DFT results

With r2SCAN meta-GGA, we obtain for Zr5TaRh6 (C2/m) an ε2^inter(3 eV) of 15 and an ε2^inter(5 eV) of 14.

With r2SCAN meta-GGA, we obtain for Sr2Pd3CuSn4 (P-4m2, no. 115) an ε2^inter(0.5 eV) of 72, an ε2^inter(0.75 eV) of 39, an ε2^inter(1 eV) of 25, an ε2^inter(1.25 eV) of 24, an ε2^inter(1.5 eV) of 20 and an ε2^inter(2 eV) of 8.6.

With r2SCAN meta-GGA, we obtain for Y4Rh2Pt (R-3m) an ε2^inter(3 eV) of 8.7 and an ε2^inter(5 eV) of 10.

With r2SCAN+rVV10, we obtain for Sn4BiSb5 (I4/mmm) an ε2^inter(0.5 eV) of 80, an ε2^inter(0.75 eV) of 65, an ε2^inter(1 eV) of 81, an ε2^inter(1.25 eV) of 49, an ε2^inter(1.5 eV) of 38 and an ε2^inter(2 eV) of 19.

Calculations on cesium graphite (CsC8) (P6222, no. 180) with r2SCAN meta-GGA yield an ε2^inter(0.5 eV) of 14, an ε2^inter(0.75 eV) of 9.8, an ε2^inter(1 eV) of 3.0, an ε2^inter(1.25 eV) of 1.5, an ε2^inter(1.5 eV) of 1.1 and an ε2^inter(2 eV) of 0.53.

With r2SCAN meta-GGA, we obtain for CaRu2Ge2 (I4/mmm) an ε2^inter(0.5 eV) of 40, an ε2^inter(0.75 eV) of 35, an ε2^inter(1 eV) of 32, an ε2^inter(1.25 eV) of 19, an ε2^inter(1.5 eV) of 16 and an ε2^inter(2 eV) of 15.

Calculations on ZrPdAg (P63/mmc, no. 194) with r2SCAN meta-GGA yield an ε2^inter(3 eV) of 12 and an ε2^inter(5 eV) of 11.

Calculations on Ca5CuZn4 (P4/mmm, no. 123) with r2SCAN meta-GGA yield an ε2^inter(0.5 eV) of 48, an ε2^inter(0.75 eV) of 15, an ε2^inter(1 eV) of 6.9, an ε2^inter(1.25 eV) of 4.7, an ε2^inter(1.5 eV) of 4.1 and an ε2^inter(2 eV) of 5.7.

Calculations on Ag5Au2Zn (Pbam) with r2SCAN meta-GGA yield an ε2^inter(0.5 eV) of 65, an ε2^inter(0.75 eV) of 33, an ε2^inter(1 eV) of 13, an ε2^inter(1.25 eV) of 6.7, an ε2^inter(1.5 eV) of 4.3 and an ε2^inter(2 eV) of 2.3.

With r2SCAN meta-GGA, we obtain for Fe2NiAl4 (I4/mmm, no. 139) an ε2^inter(0.5 eV) of 35, an ε2^inter(0.75 eV) of 42, an ε2^inter(1 eV) of 51, an ε2^inter(1.25 eV) of 53, an ε2^inter(1.5 eV) of 37 and an ε2^inter(2 eV) of 20.

Calculations on Co2Pt (I4/mmm) with r2SCAN meta-GGA yield an ε2^inter(3 eV) of 12 and an ε2^inter(5 eV) of 5.6.

Calculations on ScZrN (P-6m2) with r2SCAN meta-GGA yield an ε2^inter(0.5 eV) of 52, an ε2^inter(0.75 eV) of 38, an ε2^inter(1 eV) of 34, an ε2^inter(1.25 eV) of 30, an ε2^inter(1.5 eV) of 17 and an ε2^inter(2 eV) of 18.